Cs2PdI2Cl4 in I4/mmm, neutral Cs vacancy, 36-atom cell by r²SCAN => mean outward NN displacement Δr around the defect 0.029 angstrom, maximum change in position of a host atom 0.282 angstrom
Hf4GeC2P in No. 187 by HSE06 => N(E) within ~0.4 eV of E_F 0.249 states/eV per atom
Ni3N in P6322, (11-20) surface, 6.8 Å film by PBEsol => surface energy 2.12 J m⁻²
yttrium nickelate (YNiO3) in No. 62, (001) surface plane, 5.1 Å film by r²SCAN+rVV10 => electron affinity χ 5.63 eV
Ta2GaC MAX phase in No. 194, substitutional Pb impurity at the Ga site (Pb_Ga), 1 in 8 by r²SCAN+SOC => N(E) within ~0.4 eV of E_F 0.366 states/eV per atom
ScFe4P2 in No. 136, (001) surface plane, 8.8 Å film by r²SCAN (remark: doubtful) => E_vac − E_F 4.12 eV
MgZn3Se2Te2 in No. 156, substitutional Fe impurity at the Zn site (Fe_Zn) (next to 1 Se and 3 Te), 1 in 12 by DD-RSH-CAM (remark: doubtful) => calculated largest E_g near the Fermi energy 2.051 eV
BiGaO3 in Pmc21, (010) surface, 17.6 Å film by LDA => ionization energy 5.84 eV
Y2Se3 in Fddd, (001) surface, 18.1 Å film by PET-MAD-S 1.6 (machine-learned potential) => surface energy 0.56 J m⁻²
orthorhombic yttrium indium oxide, substitutional Ga impurity at the In site (Ga_In), 12.5% Ga by HSE06 => lattice constant a 5.756 angstrom, lattice parameter b 8.072 angstrom, c 5.441 angstrom, average distance from the impurity site to the 6 nearest atoms 2.034 angstrom, per-atom volume change ΔV/V_0 -1.857 %
Ti2IrRhNi2Al2 in No. 115, substitutional Hf impurity at the Ti site (Hf_Ti), 1 in 8 by r²SCAN => N(E) within ~0.4 eV of E_F 0.729 states/eV per atom
Sc2CrH6 in No. 225, (111) surface plane, 7.5 Å film by r²SCAN => surface energy 1.06 J m⁻²
Hg2Zn4S5Se in No. 156, neutral Hg-site vacancy (V_Hg) (site 2 of 2), 36-atom cell by LDA (remark: doubtful) => total magnetic moment per cell 0.000 Bohr magnetons, largest atomic spin magnetic moment 0.000 Bohr magnetons
calcium orthovanadate (Ca3V2O8) in No. 12, substitutional Ir impurity at the Ca site (Ir_Ca) (site 1 of 2), 1 in 12 by B3LYP => total magnetic moment per cell 1 Bohr magnetons, largest atomic spin magnetic moment 0.832 Bohr magnetons
2H-ScCuO2, substitutional Ta impurity at the Sc site (Ta_Sc), 1 in 8 by PBE0 => calculated largest E_g near the Fermi energy 2.717 eV, calculated energy separation between the highest filled and lowest empty states 2.717 eV [measured: undoped ScCuO2 (phase not stated): optical gap 3.3 eV]
lead hafnate (PbHfO3) in No. 148, (10-11) surface plane, 13.9 Å film by r²SCAN+SOC (remark: doubtful: it includes the strain energy of another functional's geometry) => surface energy 0.96 J m⁻²
AgGaTe2 in I-42d, Be substituting for Ag, 1 in 8 by r²SCAN (remark: doubtful) => ΔE_sub 0.75 eV
WSeTe in No. 59 by HSE06 (remark: doubtful: it includes the strain energy of another functional's geometry) => enthalpy of formation -0.36 eV atom⁻¹
Ga6N5Sb in No. 6, neutral Ga-site vacancy (V_Ga) (site 3 of 6), 24-atom cell by PBEsol => N(E) within ~0.4 eV of E_F 0.114 states/eV per atom
Mg5STe2Se2 in No. 8 by HSE06 => enthalpy of formation -1.26 eV atom⁻¹
Sn5Ge4Si3 in No. 156, substitutional Bi impurity at the Si site (Bi_Si) (next to 3 Ge and 1 Sn), 1 in 9 by PBEsol (remark: doubtful) => ΔE_sub 0.04 eV
InGa3Al3As7 in No. 160, neutral antisite In on the Ga sublattice (In_Ga) (site 1 of 3), 42-atom cell, from the pure elements by PBEsol (remark: doubtful: it relaxed to a cell whose proportions differ from the given one's by over 8%) => energy of formation 0.28 eV
HfIrCoIn in F-43m by TASK => N(E) within ~0.4 eV of E_F 0.312 states/eV per atom, spin polarization around the Fermi energy 48.17 %, largest atomic spin magnetic moment 1.433 Bohr magnetons
Zr2Ir2CoNiAl2 in P-4m2 by WC => net magnetic moment μ 0.14 μB per atom
Ta5CN4 in No. 187 by HSE06 => elastic modulus C33 902.0 GPa, elastic modulus C44 230.6 GPa, Poisson's ratio (Voigt–Reuss–Hill average) 0.207
TiVW in No. 129, (100) surface plane, 7.7 Å film by r²SCAN => average nearest-neighbour interatomic distance 2.565 angstrom, geometric slab thickness excluding atomic radii 6.224 angstrom, shortest interatomic distance 2.482 angstrom
GePbC in No. 164 by r²SCAN => lattice constant a 3.834 angstrom, c 9.616 angstrom, crystallographic density D_x 7.916 g cm⁻³, average nearest-neighbour interatomic distance 2.091 angstrom, shortest interatomic distance 1.955 angstrom
Pd3InSn in No. 12, (100) surface plane, 9.7 Å film by r²SCAN => average nearest-neighbour interatomic distance 2.654 angstrom, geometric slab thickness excluding atomic radii 8.004 angstrom, shortest interatomic distance 2.608 angstrom
Nb2Zn3Ga in R-3m by rMS-RPBEl => N(E) within ~0.4 eV of E_F 0.431 states/eV per atom
ScSbSe2Te, substitutional As impurity at the Te site (As_Te) (next to 3 Sb) in a sheet, 1 in 6 by PBEsol => ΔE_sub 0.53 eV
ordered GaSe0.75S0.25 in No. 8 by r²SCAN+D3(BJ) => bulk modulus K 32 GPa
SrNiAl2 in No. 166, substitutional Pb impurity at the Al site (Pb_Al), 1 in 16 by HISS => N(E) within ~0.4 eV of E_F 0.446 states/eV per atom